{"compound": "β-Ga2O3 (C2/m) with Pb on 8.33% of the Ga sites (3.2×10²¹ cm⁻³)", "system": "periodic array of neutral dopants, site beside 6 O, at the undoped r2SCAN lattice, site symmetry m, no spin-orbit coupling", "method": "HSE06 on r²SCAN geometries", "remark": "not checked against measurements", "energy shift of the top of the valence band on doping, with the cores of the host atoms lined up [eV]": -0.029, "unfolded spectral weight of the valence band maximum [%]": 77, "lead character of the valence band edge [%]": 0.6, "minority-spin VBM minus majority-spin VBM [eV]": 0.088}
{"compound": "bismuth-doped 4H-SiC (P6_3mc) with [Bi_C] = 3.8×10²⁰ cm⁻³ (0.781% of that sublattice)", "system": "periodic array of neutral dopants, site beside 4 Si (hexagonal), at the undoped r2SCAN lattice, site symmetry 3m, no spin-orbit coupling", "method": "TASK on r²SCAN geometries", "remark": "not checked against measurements; another form is close in energy, and other methods may prefer it; its carriers are neither clearly free nor bound", "energy shift of the top of the valence band on doping, with the cores of the host atoms lined up [eV]": -0.082, "unfolded spectral weight of the valence band maximum [%]": 82, "bismuth character of the valence band edge [%]": 1.0, "minority-spin VBM minus majority-spin VBM [eV]": 0.002}
{"compound": "Si₃Ge:Bi (P-4m2, [Bi] = 3.8×10²⁰ cm⁻³, 3.12% of Ge sites)", "system": "ordered alloy, periodic array of neutral dopants, at the undoped r2SCAN lattice, no spin-orbit coupling", "method": "TASK on r²SCAN geometries", "remark": "not checked against measurements", "energy shift of the top of the valence band on doping, with the cores of the host atoms lined up [eV]": -0.015, "unfolded spectral weight of the valence band maximum [%]": 100, "bismuth character of the valence band edge [%]": 1.4, "ΔEC on doping (host-core aligned) [eV]": -0.164, "fraction of spectral weight preserved at the conduction band edge [%]": 88, "atom-projected weight of Bi at the conduction band edge EC [%]": 7.8}
{"compound": "GaN (P63mc) with P on 2.78% of the N sites (1.2×10²¹ cm⁻³)", "system": "periodic array of neutral dopants, at the undoped r2SCAN lattice, no spin-orbit coupling", "method": "DFT-r2SCAN", "remark": "not checked against measurements", "energy shift of the top of the valence band on doping, with the cores of the host atoms lined up [eV]": 0.324, "unfolded spectral weight of the valence band maximum [%]": 52, "phosphorus character of the valence band edge [%]": 18, "ΔEC on doping (host-core aligned) [eV]": 0.080, "fraction of spectral weight preserved at the conduction band edge [%]": 96, "atom-projected weight of P at the conduction band edge EC [%]": 0.9}
{"compound": "InSb (F-43m) with Te replacing 1.56% of the Sb atoms (2.3×10²⁰ cm⁻³)", "system": "periodic array of neutral dopants, at the undoped r2SCAN+rVV10 lattice, no spin-orbit coupling", "method": "DFT-r2SCAN", "remark": "not checked against measurements", "energy shift of the top of the valence band on doping, with the cores of the host atoms lined up [eV]": -0.028, "unfolded spectral weight of the valence band maximum [%]": 99, "tellurium character of the valence band edge [%]": 0.6, "ΔEC on doping (host-core aligned) [eV]": -0.036, "fraction of spectral weight preserved at the conduction band edge [%]": 99, "atom-projected weight of Te at the conduction band edge EC [%]": 0.7}
{"compound": "Cd-doped SiGe (F-43m, 6.25% of Ge sites substituted, 1.5×10²¹ cm⁻³)", "system": "ordered alloy, periodic array of neutral dopants, at the undoped r2SCAN lattice, no spin-orbit coupling", "method": "TASK on r²SCAN geometries", "remark": "not checked against measurements", "energy shift of the top of the valence band on doping, with the cores of the host atoms lined up [eV]": 0.556, "unfolded spectral weight of the valence band maximum [%]": 74, "cadmium character of the valence band edge [%]": 12, "ΔEC on doping (host-core aligned) [eV]": 0.179, "fraction of spectral weight preserved at the conduction band edge [%]": 95, "atom-projected weight of Cd at the conduction band edge EC [%]": 2.6}
{"compound": "InGaZnO4 (R3m) with Hf on 4% of the In sites (4.9×10²⁰ cm⁻³)", "system": "crystal with Ga and Zn in separate layers, periodic array of neutral dopants, at the undoped r2SCAN lattice, site symmetry 3m, no spin-orbit coupling", "method": "TASK on r²SCAN geometries", "remark": "not checked against measurements; another form is close in energy, and other methods may prefer it", "energy shift of the top of the valence band on doping, with the cores of the host atoms lined up [eV]": -0.006, "unfolded spectral weight of the valence band maximum [%]": 100, "hafnium character of the valence band edge [%]": 0.0, "ΔEC on doping (host-core aligned) [eV]": -0.005, "fraction of spectral weight preserved at the conduction band edge [%]": 100, "atom-projected weight of Hf at the conduction band edge EC [%]": 0.4}
{"compound": "GaAlAs2 (P-4m2) with Cd on 6.25% of the Ga sites (6.8×10²⁰ cm⁻³)", "system": "ordered alloy, periodic array of neutral dopants, at the undoped r2SCAN lattice, no spin-orbit coupling", "method": "HSE06 on r²SCAN geometries", "remark": "not checked against measurements", "energy shift of the top of the valence band on doping, with the cores of the host atoms lined up [eV]": 0.133, "unfolded spectral weight of the valence band maximum [%]": 92, "cadmium character of the valence band edge [%]": 3.2, "ΔEC on doping (host-core aligned) [eV]": 0.074, "fraction of spectral weight preserved at the conduction band edge [%]": 88, "atom-projected weight of Cd at the conduction band edge EC [%]": 0.4}
{"compound": "ZnTe (F-43m) with I replacing 1.56% of the Te atoms (2.8×10²⁰ cm⁻³)", "system": "periodic array of neutral dopants, at the undoped r2SCAN+rVV10 lattice, no spin-orbit coupling", "method": "DFT-r2SCAN", "remark": "not checked against measurements", "energy shift of the top of the valence band on doping, with the cores of the host atoms lined up [eV]": -0.026, "unfolded spectral weight of the valence band maximum [%]": 98, "iodine character of the valence band edge [%]": 0.4, "ΔEC on doping (host-core aligned) [eV]": -0.041, "fraction of spectral weight preserved at the conduction band edge [%]": 98, "atom-projected weight of I at the conduction band edge EC [%]": 1.0}
{"compound": "Zn₂SnO₄ (P₄₁₂₂) with 12.5% of the Sn sites occupied by Ta (1.5×10²¹ cm⁻³)", "system": "periodic array of neutral dopants, at the undoped r2SCAN lattice, no spin-orbit coupling", "method": "HSE06 on r²SCAN geometries", "remark": "not checked against measurements", "energy shift of the top of the valence band on doping, with the cores of the host atoms lined up [eV]": -0.072, "unfolded spectral weight of the valence band maximum [%]": 97, "tantalum character of the valence band edge [%]": 0.1, "ΔEC on doping (host-core aligned) [eV]": -0.065, "fraction of spectral weight preserved at the conduction band edge [%]": 97, "atom-projected weight of Ta at the conduction band edge EC [%]": 0.9}
{"compound": "S-doped AlP (F-43m, 6.25% of P sites substituted, 1.5×10²¹ cm⁻³)", "system": "periodic array of neutral dopants, at the undoped r2SCAN lattice, no spin-orbit coupling", "method": "DFT-r2SCAN", "remark": "not checked against measurements", "energy shift of the top of the valence band on doping, with the cores of the host atoms lined up [eV]": -0.110, "unfolded spectral weight of the valence band maximum [%]": 95, "sulfur character of the valence band edge [%]": 1.7, "ΔEC on doping (host-core aligned) [eV]": -0.063, "fraction of spectral weight preserved at the conduction band edge [%]": 99, "atom-projected weight of S at the conduction band edge EC [%]": 3.7}
{"compound": "AlAs (F-43m) with S replacing 3.12% of the As atoms (6.8×10²⁰ cm⁻³)", "system": "periodic array of neutral dopants, at the undoped r2SCAN lattice, no spin-orbit coupling", "method": "TASK on r²SCAN geometries", "remark": "not checked against measurements", "energy shift of the top of the valence band on doping, with the cores of the host atoms lined up [eV]": -0.058, "unfolded spectral weight of the valence band maximum [%]": 97, "sulfur character of the valence band edge [%]": 0.7, "ΔEC on doping (host-core aligned) [eV]": -0.085, "fraction of spectral weight preserved at the conduction band edge [%]": 98, "atom-projected weight of S at the conduction band edge EC [%]": 3.0}
{"compound": "InP (F-43m) with N on 6.25% of the P sites (1.2×10²¹ cm⁻³)", "system": "periodic array of neutral dopants, at the undoped r2SCAN+rVV10 lattice, no spin-orbit coupling", "method": "TASK on r²SCAN geometries", "remark": "not checked against measurements", "energy shift of the top of the valence band on doping, with the cores of the host atoms lined up [eV]": -0.060, "unfolded spectral weight of the valence band maximum [%]": 94, "nitrogen character of the valence band edge [%]": 3.0, "ΔEC on doping (host-core aligned) [eV]": -0.712, "fraction of spectral weight preserved at the conduction band edge [%]": 74, "atom-projected weight of N at the conduction band edge EC [%]": 6.9}
{"compound": "Br_S-doped cubic ZnS (F-43m) at 3.12% S-site occupancy (8.0×10^20 cm^-3)", "system": "periodic array of neutral dopants, at the undoped r2SCAN lattice, no spin-orbit coupling", "method": "TASK on r²SCAN geometries", "remark": "not checked against measurements", "energy shift of the top of the valence band on doping, with the cores of the host atoms lined up [eV]": -0.055, "unfolded spectral weight of the valence band maximum [%]": 97, "bromine character of the valence band edge [%]": 0.9, "ΔEC on doping (host-core aligned) [eV]": -0.110, "fraction of spectral weight preserved at the conduction band edge [%]": 98, "atom-projected weight of Br at the conduction band edge EC [%]": 1.0}
{"compound": "sulfur-doped 4H-SiC (P6_3mc) with [S_Si] = 7.6×10²⁰ cm⁻³ (1.56% of that sublattice)", "system": "periodic array of neutral dopants, site beside 4 C (hexagonal), at the undoped r2SCAN lattice, site symmetry m, no spin-orbit coupling", "method": "LAK on r²SCAN geometries", "remark": "not checked against measurements; another form is close in energy, and other methods may prefer it", "energy shift of the top of the valence band on doping, with the cores of the host atoms lined up [eV]": 0.043, "unfolded spectral weight of the valence band maximum [%]": 86, "sulfur character of the valence band edge [%]": 3.9, "ΔEC on doping (host-core aligned) [eV]": 0.001, "fraction of spectral weight preserved at the conduction band edge [%]": 69, "atom-projected weight of S at the conduction band edge EC [%]": 2.2}
{"compound": "AlAs (F-43m) with Si replacing 3.12% of the As atoms (6.8×10²⁰ cm⁻³)", "system": "periodic array of neutral dopants, at the undoped r2SCAN lattice, no spin-orbit coupling", "method": "LAK on r²SCAN geometries", "remark": "not checked against measurements", "energy shift of the top of the valence band on doping, with the cores of the host atoms lined up [eV]": 0.165, "unfolded spectral weight of the valence band maximum [%]": 85, "silicon character of the valence band edge [%]": 9.8, "ΔEC on doping (host-core aligned) [eV]": 0.039, "fraction of spectral weight preserved at the conduction band edge [%]": 99, "atom-projected weight of Si at the conduction band edge EC [%]": 0.9}
{"compound": "Hf-doped cubic SrTiO₃ (Pm-3m) with 6.25% of the Ti sites substituted (1.0×10²¹ cm⁻³)", "system": "periodic array of neutral dopants, at the undoped r2SCAN lattice, no spin-orbit coupling", "method": "LAK on r²SCAN geometries", "remark": "not checked against measurements; forms that distort the whole host were lower", "energy shift of the top of the valence band on doping, with the cores of the host atoms lined up [eV]": -0.023, "unfolded spectral weight of the valence band maximum [%]": 100, "hafnium character of the valence band edge [%]": 0.0, "ΔEC on doping (host-core aligned) [eV]": 0.041, "fraction of spectral weight preserved at the conduction band edge [%]": 86, "atom-projected weight of Hf at the conduction band edge EC [%]": 0.5}
{"compound": "CdTe (F-43m) with As replacing 3.12% of the Te atoms (4.5×10²⁰ cm⁻³)", "system": "periodic array of neutral dopants, at the undoped r2SCAN+rVV10 lattice, no spin-orbit coupling", "method": "TASK on r²SCAN geometries", "remark": "not checked against measurements", "energy shift of the top of the valence band on doping, with the cores of the host atoms lined up [eV]": 0.084, "unfolded spectral weight of the valence band maximum [%]": 94, "arsenic character of the valence band edge [%]": 6.0, "ΔEC on doping (host-core aligned) [eV]": 0.018, "fraction of spectral weight preserved at the conduction band edge [%]": 100, "atom-projected weight of As at the conduction band edge EC [%]": 1.5}
{"compound": "3C-SiC:Pb (F-43m, [Pb] = 3.0×10²¹ cm⁻³, 6.25% of Si sites)", "system": "periodic array of neutral dopants, at the undoped r2SCAN lattice, no spin-orbit coupling", "method": "TASK on r²SCAN geometries", "remark": "not checked against measurements", "energy shift of the top of the valence band on doping, with the cores of the host atoms lined up [eV]": 0.056, "unfolded spectral weight of the valence band maximum [%]": 82, "lead character of the valence band edge [%]": 6.2, "ΔEC on doping (host-core aligned) [eV]": 0.138, "fraction of spectral weight preserved at the conduction band edge [%]": 92, "atom-projected weight of Pb at the conduction band edge EC [%]": 6.4}
{"compound": "Mg-doped GaP (F-43m, 6.25% of Ga sites substituted, 1.5×10²¹ cm⁻³)", "system": "periodic array of neutral dopants, at the undoped r2SCAN lattice, no spin-orbit coupling", "method": "TASK on r²SCAN geometries", "remark": "not checked against measurements", "energy shift of the top of the valence band on doping, with the cores of the host atoms lined up [eV]": 0.093, "unfolded spectral weight of the valence band maximum [%]": 96, "magnesium character of the valence band edge [%]": 0.7, "ΔEC on doping (host-core aligned) [eV]": 0.106, "fraction of spectral weight preserved at the conduction band edge [%]": 96, "atom-projected weight of Mg at the conduction band edge EC [%]": 0.5}
{"compound": "hexagonal AlN (P63mc) with Ge substituting for 2.78% of the Al atoms (1.3×10²¹ cm⁻³)", "system": "periodic array of neutral dopants, at the undoped r2SCAN lattice, no spin-orbit coupling", "method": "HSE06 on r²SCAN geometries", "remark": "not checked against measurements", "energy shift of the top of the valence band on doping, with the cores of the host atoms lined up [eV]": -0.002, "unfolded spectral weight of the valence band maximum [%]": 95, "germanium character of the valence band edge [%]": 0.8, "minority-spin VBM minus majority-spin VBM [eV]": 0.056}
{"compound": "F-doped cubic SrTiO₃ (Pm-3m) with 2.08% of the O sites substituted (1.0×10²¹ cm⁻³)", "system": "periodic array of neutral dopants, at the undoped r2SCAN lattice, no spin-orbit coupling", "method": "DFT-r2SCAN", "remark": "not checked against measurements; forms that distort the whole host were lower", "energy shift of the top of the valence band on doping, with the cores of the host atoms lined up [eV]": -0.059, "unfolded spectral weight of the valence band maximum [%]": 98, "fluorine character of the valence band edge [%]": 0.1, "ΔEC on doping (host-core aligned) [eV]": 0.078, "fraction of spectral weight preserved at the conduction band edge [%]": 99, "atom-projected weight of F at the conduction band edge EC [%]": 0.0}
{"compound": "Sn-doped BP (F-43m, 6.25% of B sites substituted, 2.7×10²¹ cm⁻³)", "system": "periodic array of neutral dopants, at the undoped r2SCAN lattice, no spin-orbit coupling", "method": "TASK on r²SCAN geometries", "remark": "not checked against measurements", "energy shift of the top of the valence band on doping, with the cores of the host atoms lined up [eV]": 0.091, "unfolded spectral weight of the valence band maximum [%]": 89, "tin character of the valence band edge [%]": 6.8, "ΔEC on doping (host-core aligned) [eV]": -0.243, "fraction of spectral weight preserved at the conduction band edge [%]": 84, "atom-projected weight of Sn at the conduction band edge EC [%]": 10}
{"compound": "BAs (F-43m) with O replacing 1.56% of the As atoms (5.7×10²⁰ cm⁻³)", "system": "periodic array of neutral dopants, at the undoped r2SCAN lattice, site symmetry mm2, no spin-orbit coupling", "method": "DFT-r2SCAN", "remark": "not checked against measurements; another form is close in energy, and other methods may prefer it", "energy shift of the top of the valence band on doping, with the cores of the host atoms lined up [eV]": -0.037, "unfolded spectral weight of the valence band maximum [%]": 83, "oxygen character of the valence band edge [%]": 1.4, "minority-spin VBM minus majority-spin VBM [eV]": -0.011}
{"compound": "Se-doped BAs (F-43m, 6.25% of As sites substituted, 2.3×10²¹ cm⁻³)", "system": "periodic array of neutral dopants, at the undoped r2SCAN lattice, no spin-orbit coupling", "method": "TASK on r²SCAN geometries", "remark": "not checked against measurements", "energy shift of the top of the valence band on doping, with the cores of the host atoms lined up [eV]": -0.160, "unfolded spectral weight of the valence band maximum [%]": 98, "selenium character of the valence band edge [%]": 3.1, "ΔEC on doping (host-core aligned) [eV]": -0.181, "fraction of spectral weight preserved at the conduction band edge [%]": 97, "atom-projected weight of Se at the conduction band edge EC [%]": 7.1}
{"compound": "H_O-doped TiO₂ anatase (I41/amd) at 1.56% O-site occupancy (9.1×10^20 cm^-3)", "system": "periodic array of neutral dopants, at the undoped r2SCAN lattice, no spin-orbit coupling", "method": "LAK on r²SCAN geometries", "remark": "not checked against measurements", "energy shift of the top of the valence band on doping, with the cores of the host atoms lined up [eV]": -0.049, "unfolded spectral weight of the valence band maximum [%]": 95, "hydrogen character of the valence band edge [%]": 0.0, "ΔEC on doping (host-core aligned) [eV]": 0.034, "fraction of spectral weight preserved at the conduction band edge [%]": 99, "atom-projected weight of H at the conduction band edge EC [%]": 0.0}
{"compound": "Sb-substituted diamond (Fd-3m, Sb/(Sb+C) = 3.12%, Sb content 5.5×10²¹ cm⁻³)", "system": "periodic array of neutral dopants, at the undoped r2SCAN lattice, no spin-orbit coupling", "method": "TASK on r²SCAN geometries", "remark": "not checked against measurements", "energy shift of the top of the valence band on doping, with the cores of the host atoms lined up [eV]": 0.270, "unfolded spectral weight of the valence band maximum [%]": 82, "antimony character of the valence band edge [%]": 12, "ΔEC on doping (host-core aligned) [eV]": -0.268, "fraction of spectral weight preserved at the conduction band edge [%]": 90, "atom-projected weight of Sb at the conduction band edge EC [%]": 17}
{"compound": "GaAs (F-43m) with Sb replacing 3.12% of the As atoms (6.9×10²⁰ cm⁻³)", "system": "periodic array of neutral dopants, at the undoped r2SCAN lattice, no spin-orbit coupling", "method": "TASK on r²SCAN geometries", "remark": "not checked against measurements", "energy shift of the top of the valence band on doping, with the cores of the host atoms lined up [eV]": 0.048, "unfolded spectral weight of the valence band maximum [%]": 98, "antimony character of the valence band edge [%]": 5.9, "ΔEC on doping (host-core aligned) [eV]": 0.017, "fraction of spectral weight preserved at the conduction band edge [%]": 93, "atom-projected weight of Sb at the conduction band edge EC [%]": 0.5}
{"compound": "Pb-doped GaAs (F-43m, 6.25% of Ga sites substituted, 1.4×10²¹ cm⁻³)", "system": "periodic array of neutral dopants, at the undoped r2SCAN lattice, no spin-orbit coupling", "method": "TASK on r²SCAN geometries", "remark": "not checked against measurements; its carriers are neither clearly free nor bound", "energy shift of the top of the valence band on doping, with the cores of the host atoms lined up [eV]": 0.015, "unfolded spectral weight of the valence band maximum [%]": 96, "lead character of the valence band edge [%]": 2.2, "minority-spin VBM minus majority-spin VBM [eV]": 0.044}
{"compound": "InGaZnO₄ (space group R3m) with 1% H substitution on the O sublattice (4.9×10²⁰ cm⁻³)", "system": "crystal with Ga and Zn in separate layers, periodic array of neutral dopants, site beside 1 Ga and 3 Zn, at the undoped r2SCAN lattice, no spin-orbit coupling", "method": "LAK on r²SCAN geometries", "remark": "not checked against measurements", "energy shift of the top of the valence band on doping, with the cores of the host atoms lined up [eV]": -0.026, "unfolded spectral weight of the valence band maximum [%]": 88, "hydrogen character of the valence band edge [%]": 0.0, "ΔEC on doping (host-core aligned) [eV]": 0.058, "fraction of spectral weight preserved at the conduction band edge [%]": 97, "atom-projected weight of H at the conduction band edge EC [%]": 0.8}
{"compound": "Si (Fd-3m) with Ti on 0.781% of the Si sites (3.9×10²⁰ cm⁻³)", "system": "periodic array of neutral dopants, at the undoped r2SCAN lattice, no spin-orbit coupling", "method": "DFT-r2SCAN", "remark": "not checked against measurements", "energy shift of the top of the valence band on doping, with the cores of the host atoms lined up [eV]": -0.048, "unfolded spectral weight of the valence band maximum [%]": 95, "titanium character of the valence band edge [%]": 6.1, "ΔEC on doping (host-core aligned) [eV]": -0.080, "fraction of spectral weight preserved at the conduction band edge [%]": 63, "atom-projected weight of Ti at the conduction band edge EC [%]": 46}
{"compound": "R3m-phase InGaZnO₄ doped on the Zn site at Sn/(Sn + Zn) = 25 at.% (3.1×10²¹ Sn atoms/cm³)", "system": "crystal with Ga and Zn in separate layers, periodic array of neutral dopants, at the undoped r2SCAN lattice, site symmetry m, no spin-orbit coupling", "method": "LAK on r²SCAN geometries", "remark": "not checked against measurements; the host is distorted throughout the cell; another form is close in energy, and other methods may prefer it", "energy shift of the top of the valence band on doping, with the cores of the host atoms lined up [eV]": -0.329, "unfolded spectral weight of the valence band maximum [%]": 54, "tin character of the valence band edge [%]": 0.7}